DFT results

Task: estimate the harmonic transition-state theory on RPBE//rev-vdW-DF2 result for dissociation of adsorbed CH2N into HCN* and H* on Si-terminated Mo5Si3(110) (remark: the barrier may be too low, as DFT didn't follow the whole path).
Answer: log10(k_1/s⁻¹), forward step, T = 200 °C 2.5, log10(k_1/s⁻¹), forward step, T = 300 °C 4.4, log10(k_1/s⁻¹), forward step, T = 400 °C 5.8 and log10 of the backward rate constant in site⁻¹ s⁻¹ at 300 °C and unit coverages 6.8

Q: What does r²SCAN give for C in an interstitial site at the commensurate NiAl(110)/TaN(0001) interface, TaN in the WC-type structure with Ta termination (1.51 nm² of interface per solute atom, surface cell ratio 13:20, relative rotation 16.1°, residual TaN strain 1.5% / -0.6%) (remark: not checked against measurements; an idealized interface, with no sites tried inside the TaN; a lower, rearranged form isn't counted; the host has moments that may be an artifact; the conductor would break within itself first)?
A: The bulk-to-free-surface segregation energy of an interstitial solute, bulk NiAl to NiAl fracture surface (negative ⇒ segregation favoured) is -2.13 eV.

Q: What does optB88-vdW//rev-vdW-DF2 give for Al(N(CH3)2)2Cp adsorbed on Al/Sc-terminated Al3Sc(111) (remark: the same calculation in rev-vdW-DF2 missed its lab check)?
A: The formation energy relative to gas-phase Al(N(CH3)2)2Cp is -2.26 eV and the formation energy taking Al(s), CH4(g), NH3(g) and H2(g) as the reference states is 6.66 eV.

Task: estimate the r²SCAN with HSE06 band edges result for Zr on Li's site in ferroelectric LiNbO3 (R3c) (with the pure elements as reservoirs) (remark: not checked against measurements).
Answer: formation energy for E_F in the middle of the band gap -5.49 eV and defect charge state q (E_F at midgap) 3 e

Q: What does transition-state theory on r²SCAN+rVV10 give for a single Ru adatom at a type-A step edge (square microfacet) of Ag(111) (remark: this method missed its lab check on barriers; the adatom is metastable, as it's lower once it enters or rearranges the surface; the prefactor is assumed, and may be tenfold off)?
A: The k_ex,down per path (T = 25 °C) is 5.6e+09 s⁻¹ and the k_ex,down per path (T = 100 °C) is 1.6e+10 s⁻¹.

Q: What does RPBE//r²SCAN+rVV10 give for the reaction O-TaCl4* + ZnEt2 → O-TaEtCl3* + ZnEtCl (ligand swap with a co-reactant; following O-H* + TaCl5 → O-TaCl4* + HCl; the grafted Ta is bonded to one O and one OH of the surface) on low-cristobalite SiO2(101) with 4.9 single silanol groups per square nanometre (slab model with a 1.63 nm² lateral cell) (remark: not checked against measurements; no saddle was found; the barrier from the intact adsorbed state is unknown)?
A: The effective energy barrier including the desorption step (largest climb from any state to any later state) is 0.28 eV.

Q: What does r²SCAN give for an O atom (of a hydroxyl; neighbours Zn at 2.11 Å (which has 3 O), In at 2.16 Å (5 O), Ga at 2.28 Å (5 O); H at 0.965 Å; 0.97 Å from the defect) at interstitial H (charge -1; as a hydroxyl; nearest metals Zn at 2.6 Å, In at 2.7 Å, Ga at 2.7 Å, Zn at 2.8 Å and Ga at 2.9 Å) in amorphous InGaZnO4 of low density (4.75 g/cm³) (remark: not checked against measurements; a learned potential made the glass; metals trap two of the electrons, and in HSE06 such forms are almost never as stable as charge +1; includes a lasting rearrangement of the glass; without the cell's charged background, about 0.2 eV higher per unit of positive charge; with the core hole its sign may differ)?
A: The initial-state O 1s core-level shift (CLS) from the mean O binding energy in the defect-free film is 0.76 eV and the initial-state chemical shift of the O 1s XPS binding energy from the same atom's defect-free value is 1.04 eV.

Q: What does HSE06 on r²SCAN+rVV10 geometries give for substoichiometric polar Pca2_1 ZrO2 with uncompensated oxygen vacancies occupying 1.56% of the O sublattice (unstrained Zr32O63 supercell) (remark: not checked against measurements)?
A: The theoretical E_gap (counting any defect levels) is 2.32 eV.

Task: estimate the PBE0-D3(BJ) result for gaseous [Mg(NMe2)2]2.
Answer: dipole moment μ 0.13 D, highest occupied molecular orbital (HOMO) energy -5.05 eV, theoretical E_gap (HOMO-LUMO) 4.29 eV, zero-point vibrational energy (ZPVE) 855.3 kJ/mol, standard-state entropy at 298 K 640 J/(mol K) and harmonic wavenumber of the most intense infrared absorption 2925 1/cm

Q: What does TASK on r²SCAN geometries give for Ia-3 In2O3 containing 1.9×10²¹ Nb atoms/cm³ in place of 6.25% of the In atoms (ordered neutral dopants, site CN = 6 (O neighbors), undoped-host lattice (r2SCAN), site sym. 2, w/o SOC) (remark: not checked against measurements; another form is close in energy, and other methods may prefer it)?
A: The rigid-band E_F − E_CBM of the pure host at equal electron concentration is 1.593 eV and the D(E_F) for rigid bands of the pure host at matched electron density is 2.4e+21 per eV per cm³.

Q: What does r²SCAN+rVV10 give for Hf(OMe)4 adsorbed on hydroxylated α-Al2O3(0001), with 15.3 bridging OH per nm² (intact molecule, surface coverage 0.73 nm^-2)?
A: The shortest bond length between an Hf atom of the adsorbate and an O atom of the surface is 2.38 angstrom, the shortest donor-H-to-acceptor distance in O-H···O hydrogen bonds from the surface is 1.53 angstrom, the largest adsorption-induced change in Hf-O bond length is 0.134 angstrom and the largest adsorption-induced change in C-O bond length is 0.022 angstrom.

Task: estimate the RPBE result for the vacancy-mediated Zr self-diffusion jump in ZrSi (No. 63) (hop length 3.44 Å, hop vector (0, 0.29, -0.5) in units of the lattice vectors a, b, c) (remark: not checked against measurements).
Answer: forward hop barrier 4.51 eV

Task: estimate the ωB97X-D3(BJ) result for gaseous AlH(NHMe) (name: hydrido(methylamido)aluminium).
Answer: r(Al-H) (center to ligand) 1.602 angstrom, Al–N distance 1.775 angstrom and ∠H–Al–N 115 degrees

Task: estimate the r²SCAN+rVV10 result for co-substituted antipolar Pbca-HfO2 with Sc at a cation fraction of 12.5% and F at an anion fraction of 6.25% (zero pressure, one Hf28Sc4O60F4 SQS).
Answer: effective CN of Sc 7.0, average length of bonds to Sc 2.147 angstrom, effective CN of Hf 6.8, average length of bonds to Hf 2.130 angstrom, effective CN of O 3.5 and average length of bonds to O 2.127 angstrom

Q: What does LC-ωPBE-D3(BJ)/SMD//B3LYP-D4 give for aqueous Ge-O scission with the HF/H3O⁺ pair as the etchant (GeF3-OGe(OH)3 cluster for GeO2) (extra explicit H2O: 3, etchant: 1 mol/L, preassociated, mechanism: associative) (remark: this method missed its lab check; the change with temperature is unreliable)?
A: The per-bond log10 TST rate (rate in s⁻¹) for 1 M preassociated etchant at T = 80 °C is 6.1.

Q: What does CCSD(T)//ωB97X-D3(BJ) give for the gas-phase ion-pair formation e⁻ + SiMe2(NHMe) → SiMe(NHMe)⁺ + CH3⁻ + e⁻ (remark: not checked against measurements)?
A: The minimum energy thermochemically required for the reaction at 0 K is 9.71 eV.

Task: estimate the PBEsol + Landauer transport result for B segregated to the Σ3 (111)[1-10] symmetric tilt GB in body-centred cubic Mo (interstitial impurity, 2.91 impurity atoms per nm²) (remark: the same calculation in r2SCAN missed its lab check on pure metals' clean boundaries).
Answer: increase in resistance-area product over the clean boundary 0.006 fΩ m², RA 0.775 fΩ m², average probability of electron reflection 49.3 % and conductance per area from the Landauer formula 0.6355 ×10¹⁵ S/m²

Q: What does r²SCAN on HSE06 geometries give for Sn on Si's site next to interstitial Fe in diamond cubic Si (Fd-3m) (charge +1, spin 3/2, about C2v symmetry, nucleus: Si with 4 Si at 2.35 to 2.36 Å, 4.77 Å from the atom with the most spin, mean of 2 alike)?
A: The Voronoi atomic spin population ρ is 0.000 electrons.

Task: estimate the PBEsol ΔSCF on r²SCAN+rVV10 geometries result for an O atom (bonded to C and Al, and to Rh of the surface) of intact adsorbed AlMe2(OiPr) on bare Rh(111) (coverage 1.01 per nm²) (remark: its lab check passed, but had no case like this; partly dissociated, with a bond stretched by over 18%; at best metastable, as a reacted form is lower).
Answer: O 1s core-level binding energy (CLBE, Fermi-level reference, aligned to one measured peak) 531.12 eV

Q: What does r²SCAN-D4/SMD//B3LYP-D4 give for the aqueous cleavage of the B-O bond of B(OH)2-OSi(OH)3 (a cluster model of borosilicate glass) by H2O2 (keeping its O-O bond) (3 additional explicit H₂O, etchant at 1 mol L⁻¹, associative reaction path) (remark: this method missed its lab check)?
A: The free energy of activation ΔG_act (25 °C, max. rise from reactants or any prior minimum) is 47.5 kJ/mol and the per-bond log10 TST rate (rate in s⁻¹) for 1 M etchant at T = 25 °C is 4.5.

Task: estimate the HSE06 (partly with r²SCAN force constants) + T-matrix result for an iron-for-boron substitution in cubic BAs (No. 216) (net charge +1 e) (remark: not checked against measurements; from a small supercell, whose images affect the defect strongly).
Answer: phonon frequency at the scattering resonance 3.5 THz

Task: estimate the PBE0-D3(BJ)//ωB97X-D3(BJ) result for the gas-phase ion-pair formation e⁻ + ZnMe(GeH3) → ZnMe⁺ + GeH3⁻ + e⁻ (remark: not checked against measurements).
Answer: minimum energy thermochemically required for the reaction at 0 K 8.58 eV

Q: What does HSE06 give for the germanium–vacancy complex (Ge(La)–V(O)) in hexagonal La2O3 (No. 164) (ground-state structure at each charge state q) (remark: not checked against measurements)?
A: The defect relaxation volume in charge state -1 at E_F = E_VBM is 6.9 Å³, the relaxation volume of the defect with charge -1, electron chemical potential at the CBM is 6.0 Å³, the formation energy shift per percent of tensile biaxial (001) strain, q = -1, at E_F = E_V is -61 meV/%, the strain sensitivity of the defect formation energy under [100] uniaxial tensile stress, signed minimum over orientations (q = -1, Fermi level at VBM) is -24 meV/% and the maximum strain derivative of the defect formation energy over orientations, uniaxial tension along [100], charge state -1, Fermi level at the VBM is -2 meV/%.

Q: What does B2GP-PLYP-D3(BJ)//ωB97X-D3(BJ) give for the gas-phase dissociative ionization e⁻ + W(NtBu)(NMe2) → W(NMe2) + NtBu⁺ (rearranged) + 2 e⁻ (remark: not checked against measurements; a ground state's spin is unsure)?
A: The minimum energy thermochemically required for the reaction at 0 K is 11.57 eV.